crystal, symmetry, system, theory, remark, result
isolated system of two neutral tin atoms, -, "collision: head-on, energy: CM frame, electronic state: lowest found", scalar-relativistic ωB97M-V, not checked against measurements, classical turning point at 1 eV 2.080 Å; classical turning point at 3 eV 1.968 Å; classical turning point at 10 eV 1.753 Å; classical turning point at 30 eV 1.511 Å; classical turning point at 100 eV 1.234 Å; classical turning point at 300 eV 0.992 Å
interstitial F in a stack of monoclinic HfO2(001) between TaC(001) electrodes, -, "2.3 Å from the electrode's outer plane at interface 1, 7.5×10¹³ per cm²", DFT-HSE06, one site in one model; only its sign was checked against measurements, "ΔΦ_B,n (> 0 when the effective work function increases) 0.19 eV"
c-Si, -, "Y_i, charge 0, spin 3/2, about Td symmetry, nucleus: Si with 4 Si at 2.35 to 2.36 Å, 8.07 Å from the atom with the most spin, mean of 24 alike", DD-PBE0 on HSE06 geometries, "the ground state is unsure; probably depends on the cell's size; rough, as it's sensitive to the k-mesh; the isotropic part lacks core polarization", ²⁹Si a_iso -4.67 MHz; anisotropic ²⁹Si hyperfine constant b (A∥ = a + 2b) -0.07 MHz
gas-phase reaction Zr(N(CH3)2)3Cp → Zr(N(CH3)2)3 + Cp, -, -, ωB97M(2)//PBE0-D3(BJ), not checked against measurements, enthalpy change for the reaction at 298 K 418.3 kJ/mol
gas-phase reaction cyclo[CH(SiCl3)CHCHCHCH] → Cp + SiCl3, -, -, rev-vdW-DF2//PBE0-D3(BJ), not checked against measurements, enthalpy change for the reaction at 298 K 288.8 kJ/mol
"a 3-atom Ti cluster on a free monolayer of MoS2, with one top S in 16 missing", -, lowest heaped or upright form, r2SCAN+rVV10, "the heaped form may be barely stable, or a saddle", "closest Ti···Ti contact within the cluster 2.56 Å; distance to the nearest surface S atom 2.22 Å; Q_Bader of the cluster 2.08 e; net spin magnetization of the cluster by Hirshfeld partitioning 3.3 μB; metal–support adhesion energy of the whole cluster, with the free cluster held in its adsorbed shape (positive if bound) 5.28 eV"
reaction Ti(N(CH3)2)2Cl2* + H* → Ti(N(CH3)2)2Cl* + HCl* on Si-terminated C54-TiSi2(111), -, -, RPBE//rev-vdW-DF2, -, transition-state energy relative to the separately adsorbed reactants 1.67 eV
C, "Fd-3m, #227", "C recoil, PKA coordinated by 4 C, 184-atom supercell, 0 K, recoil direction [-0.04 -0.73 1], 35° from the direction to a bonded neighbor, impact parameter 0.4 Å with the C atom 2.5 Å ahead, single trajectory, PKA energy 27.1 eV", r2SCAN molecular dynamics, -, excess potential energy over the defect-free crystal at t = 2.16 fs 4.67 eV; excess potential energy over the defect-free crystal at t = 3.25 fs 9.26 eV; excess potential energy over the defect-free crystal at t = 5.04 fs 12.55 eV; excess potential energy over the defect-free crystal at t = 7.22 fs 13.81 eV; excess potential energy over the defect-free crystal at t = 10.78 fs 20.07 eV; excess potential energy over the defect-free crystal at t = 15.83 fs 23.24 eV
Mo(CO)3 adsorbed on Si-terminated Mo5Si3(110), -, -, RPBE//rev-vdW-DF2, the same calculation in rev-vdW-DF2 missed its lab check, "energy of formation from Mo(s), CH4(g), H2O(g) and H2(g) 5.30 eV"
first intermediate in the aqueous cleavage of the Ga-O bond of [Ga(OH)3-OSi(OH)3]⁻ (a cluster model of a silicate of Ga) by HF, -, "3 further explicit waters, etchant at 1 mol/L, a path on which the metal first binds the new group; at this point: with the bond whole and a new group other than water on the metal", B3LYP-D4/C-PCM, -, internuclear distance of the scissile Ga–O bond to the leaving group 1.837 Å; interatomic distance between Ga and F in the new bond 1.832 Å; entering group–reaction centre–leaving group bond angle 107 °
a-In–Ga–Zn–O with cation ratio In:Ga:Zn = 3:1:1, -, "O atom (bonded to 3 In and 1 Ga; 3.37 Å from the defect) at an O vacancy (charge +2; the missing O was bonded to 2 In and 2 Zn; nearest metals Zn at 2.2 Å, In at 2.4 Å, In at 2.5 Å, Zn at 2.7 Å and Ga at 3.4 Å)", DFT-r2SCAN, such values missed their lab check; a learned potential made the glass, C_Q(¹⁷O) -3.06 MHz; EFG asymmetry parameter η 0.72
(101) face of alpha-cristobalite SiO2 carrying 4.9 hydroxyls per square nanometre as single silanols, -, "Hf atom (in C6H17HfN2O2; bonded to 2 N and 2 O, and to 2 O of the surface) of the adsorbed product of the step O-Hf(NEtMe)3* + H2O2 → O-Hf(NEtMe)2(OOH)* + HNEtMe (earlier: Hf(NEtMe)4 binds at O-H and loses NEtMe as HNEtMe), surface concentration Γ = 0.61 nm⁻²", r2SCAN on r2SCAN+rVV10 geometries, the product may have lower forms, Bader effective charge of hafnium in the ground state 2.49 e; atoms-in-molecules (AIM) charge on Hf with the core vacancy present and its charge counted 2.55 e; Bader electrons gained by the adsorbate upon core-hole creation (overestimates the charge transfer) 0.23
"amorphous WO3 slab with a surface OH density of 4.1 per nm², modeling the native oxide on tungsten", -, "(dimethylamino)trimethylsilane adsorbed, 1.46 nm² surface unit cell", transition-state theory on rev-vdW-DF2//r2SCAN+rVV10, not checked against measurements; one patch of a glass that a learned potential made, "log10[k_des,mol (s⁻¹)] at 150 °C 12.9"
gas-phase ion-pair formation e⁻ + GeMe3(Me-amd) → GeMe3⁺ + Me-amd⁻ + e⁻, -, "Me-amd: N,N'-dimethylacetamidinato", PBE0-D3(BJ)//ωB97X-D3(BJ), not checked against measurements, thermochemical threshold at 0 K 7.93 eV
sodium copper sulfide Na3Cu4S4, "Pbam, #55", "structure optimized with r2SCAN, axes chosen so that b > a > c", PBEsol + Boltzmann transport with a constant mean free path, "the same calculation in r2SCAN missed its lab check; the mean Hall coefficient's sign depends on the scattering that is assumed; so anisotropic that a polycrystal's value can lie far from the mean; numerically unsure, as it hardly conducts in one direction", "low-field Hall coefficient R_0 for H ∥ a at T = 295 K 35.2 ×10⁻¹⁰ m³/C; low-field ordinary Hall constant at 295 K for a field applied along the b direction (positive if hole-like) 26.3 ×10⁻¹⁰ m³/C; 295 K low-field ordinary Hall coefficient (B along c, electrons negative, holes positive) -53.8 ×10⁻¹⁰ m³/C; orientation-averaged normal Hall coefficient at 295 K (low field, negative for n-type conduction) 2.58 ×10⁻¹⁰ m³/C"
C interstitial at the Σ5 (310)[001] symmetric tilt GB of CsCl-structured NiAl, -, segregant areal density 1.29 nm^-2, DFT-r2SCAN, not checked against measurements, segregation energy from the same sort of site in bulk NiAl (negative if bound) at the most stable site -2.00 eV
"cleavage of hydrogen from surface-bound W(CH3), with W(CH2) and H both staying adsorbed, on tetragonal WSi2(112) terminated by silicon", -, -, optB88-vdW//rev-vdW-DF2, this method puts whole depositions too far uphill, reaction energy for separately adsorbed reactants and products 0.01 eV
free-standing rutile (P42/mnm) TiO2(100) slab with 2 cation layers, -, zero adsorbate coverage, one-shot HSE06 on r2SCAN+rVV10 orbitals and geometries, "not checked against measurements; the film left that phase as it relaxed, and what it became depends on the search", "surface excess energy per unit area relative to the parent crystal, averaged over both sides 0.682 J/m2"
V_O + H near the interface of a-HfO2 on a-InGaZn4O7, -, 1.8 Å into the a-HfO2 from interface 1, DFT-r2SCAN, one site in one model; one charge is only metastable; the passivant doesn't stay bonded at the defect; includes a wider rearrangement of the stack; the same calculation in HSE06 missed its lab check, thermodynamic transition level ε(+3/+2) relative to the valence band maximum of amorphous InGaZn4O7 4.47 eV; thermodynamic transition level ε(+3/+1) relative to the valence band maximum of amorphous InGaZn4O7 2.44 eV
hafnium zirconium oxide HfZrO4, "Pc, #7", "C_O, polar orthorhombic phase, alternating Hf/Zr (001) layers, charge state -2, O site coordinated by 2 Hf (2.12–2.24 Å) and 2 Zr (2.15–2.26 Å)", DFT-r2SCAN, -, Bader charge of one Zr atom 4.5 Å from the defect center 2.65 e
amorphous In-Ga oxide (In:Ga = 1:1), -, "In atom (neighbours O at 2.08, 2.18, 2.20, 2.31 and 2.34 Å; H at 1.81 Å; nearest metal Ga at 3.10 Å; 1.81 Å from the defect) at an O vacancy holding one H (charge +1; as H on metal; the missing O was bonded to 3 In; nearest metals In at 2.0 Å, In at 2.2 Å, In at 2.5 Å, Ga at 3.4 Å and In at 3.4 Å)", LAK ΔSCF on r2SCAN geometries, "not checked against measurements; a learned potential made the glass; without the cell's charged background, about 0.2 eV higher per unit of positive charge", In 3d core-level binding energy shift relative to the In average in the defect-free film 0.33 eV
"GaMe3 adsorbed on Ru(0001), with a quarter layer of O in hcp hollows (2×2)", -, "coverage 0.99 per nm², intact", rev-vdW-DF2, "at best metastable, as a reacted form is lower in r2SCAN+rVV10", shortest adsorbate–surface H–Ru distance 2.00 Å
gaseous Mo(CO)4(OH2), -, name: aquatetracarbonylmolybdenum, r2SCAN-D4//ωB97X-D3(BJ), not checked against measurements, vertical ionization energy 7.87 eV; adiabatic IP 7.65 eV; vertical electron affinity 0.95 eV; adiabatic electron affinity (EA_a) 1.36 eV; vertical detachment energy of the anion 1.68 eV
a-In–Ga–Zn–O with cation ratio In:Ga:Zn = 1:1:2, -, "O atom (bonded to 2 In and 1 Zn; to 2 In and 2 Zn without the defect; 2.60 Å from the defect) at interstitial H (charge -1; as a hydroxyl; nearest metals Zn at 2.3 Å, Zn at 2.4 Å, In at 2.5 Å, Zn at 2.8 Å and Zn at 3.1 Å)", DFT-r2SCAN, "not checked against measurements; a learned potential made the glass; metals trap two of the electrons, and in HSE06 such forms are almost never as stable as charge +1; without the cell's charged background, about 0.2 eV higher per unit of positive charge; with the core hole its sign may differ", initial-state O 1s core-level binding energy shift relative to the O average in the defect-free film -0.58 eV; initial-state chemical shift of the O 1s XPS binding energy from the same atom's defect-free value -0.77 eV